Within DFT (PBEsol), Al$_{4}$PSb$_{3}$ in Pmm2 is found to have a ρ$_{calc}$ of 3.902 g/cc, a mean nearest-neighbour distance of 2.526 Å, an a-axis length of 4.234 Å, a length of lattice vector b of 8.484 Å, a cell parameter along the c axis of 5.972 Å and an average distance from Sb to its 4 nearest neighbors of 2.653 Å.
Within PBE+D3, Mg$_{3}$ZnSe$_{2}$S$_{2}$ in P4/mmm is found to have a VRH shear modulus G of 51.36 GPa and an E$_{Hill}$ of 124.7 GPa.